- TiNb11 (Immm), at 4 GPa: r2SCAN atomic volume 17.5 Å³/atom
- ordered Sc$_2$Se$_{1.5}$Te$_{1.5}$ (R$\bar{3}$m), +0.75% biaxial strain in the (0001) plane: rev-vdW-DF2 energy difference ΔE with respect to the unstrained lattice 0.831 meV atom⁻¹, average in-plane normal stress (+ tensile, − compressive) 0.724 GPa
- BaSrBi$_4$O$_{12}$ (C2/m), +1.6% biaxial strain in the (001) plane, other dimensions held: HSE06 calculated direct band gap 2.611 eV
- Hf$_2$Mo (C2/m): r2SCAN ΔE$_f$ -0.05 eV/atom
- Zr$_8$V (I4/mmm), -1.5% biaxial strain in the (001) plane: PBEsol+DMFT largest long-lived d-shell local moment in the paramagnetic state 1.821 μ_B, maximum equal-time d-shell moment 2.503 μ_B
- Hf4Se5S3 (Pm), Pm order with 54% unlike pairs: r²SCAN+D3(BJ) ΔE$_f$ -1.67 eV/atom
- GaAl$_5$P$_5$Sb (P3m1): PBEsol DOS within ~0.4 eV of E$_F$ 0.068 states/eV per atom
- PbIn$_2$SnO$_6$ (R$\bar{3}$): PET-MAD-S 1.6 (machine-learned potential) atomic volume 15.9 Å³/atom
- Fe6SiGe (P4/mmm), no spin: r2SCAN (remark: doubtful: it includes the strain energy of another functional's geometry) total energy with respect to the ferromagnetically initialised solution 650.7 meV per Fe atom
- ScNbF$_8$ (Amm2): rev-vdW-DF2 (remark: doubtful) directional harmonic mean hole mass ⟨1/m$_h$*⟩⁻¹ 4.022 m_e
- Ta$_2$WAl (P4/mmm): optPBE-vdW compression modulus 193 GPa
- ordered Ta$_{0.5}$Nb$_{0.5}$O$_2$ (Pmn2$_1$): LDA DOS within ~0.4 eV of E$_F$ 0.436 states/eV per atom
- sperrylite (PtAs$_2$): r2SCAN unit cell dimension a 6.009 Å, density 10.56 g/cm^3, average nearest-neighbor distance 2.448 Å; vs experiment: a = 5.968 Å (pyrite, 298 K, X-ray diffraction), density 10.6 g/cm³ (sperrylite, printed as specific gravity)
- montroydite (HgO) (Pnma), -0.75% uniaxial strain along [100]: LDA calculated bandgap energy 1.08 eV; vs experiment: unstrained HgO (Pnma): band gap 2.2 eV
- RbKCu$_4$Cl$_4$I$_2$ (Pm): r2SCAN atomic volume 26.3 Å³/atom
- C$_6$H$_{16}$Al$_2$Cl$_4$N$_2$ (P$\bar{1}$): rVV10 (remark: without LO-TO splitting) top zone-centre optical mode 3046 cm⁻¹
- zeta′-Au$_5$Sn, +4.5% shear strain between [0001] and [1-100]: PBEsol+D3 DOS within ~0.2 eV of E$_F$ 0.283 states/eV per atom
- PtZnPb2O6 (R3), R3 order with 40% unlike pairs: Hartree-Fock (remark: doubtful: it includes the strain energy of another functional's geometry) energy relative to the R3 ordering with 68% unlike pairs -138.0 meV atom⁻¹
- tetragonal BaSrMnZn₂As₂O₂ (I4mm), +1% equibiaxial strain in (001): PBEsol calculated bandgap energy 0.00 eV
- CmO$_2$ (Fm$\bar{3}$m), -0.5% biaxial strain in the (111) plane: PBEsol+SOC (remark: doubtful) DOS within ~0.2 eV of E$_F$ 0.592 states/eV per atom
- RuCoAg$_2$Al$_6$ (P3m1), -3.6% biaxial strain in the (10-10) plane: HSEsol+SOC atomic volume 14.8 Å³/atom
- WAlGe (I4mm): SCAN atomic volume 14.8 Å³/atom
- Mo$_4$SSe$_6$Te (Cm): rev-vdW-DF2 directional harmonic mean hole mass ⟨1/m$_h$*⟩⁻¹ 1.144 m_e
- SrMg$_3$SnN$_4$ (Cm): PBEsol atomic volume 14.1 Å³/atom
- KTlO (C2/m), +1.6% uniaxial strain along [100]: HSE12s calculated bandgap energy 1.81 eV
- B$_2$NP, two-dimensional (2D) nanosheet: HSE06 calculated direct band gap 2.811 eV
- TaPtSSe$_3$ (P3m1): r²SCAN+SOC DOS within ~0.2 eV of E$_F$ 0.368 states/eV per atom
- PbHgTe2 (C2/m): r2SCAN atomic volume 31.5 Å³/atom
- CuTi$_4$Al$_5$ (P4/mmm): LDA atomic volume 14.7 Å³/atom
- Ru$_3$RhAl$_4$ (Cmmm): LDA DOS within ~0.2 eV of E$_F$ 0.631 states/eV per atom
- Ni$_3$In$_2$Bi (P6$_3$/mmc): OFR2 DOS within ~0.4 eV of E$_F$ 0.540 states/eV per atom
- Sn$_2$H$_2$Cl$_4$ (P2$_1$/c): rev-vdW-DF2 (remark: doubtful) average electron effective mass 1.49 m_e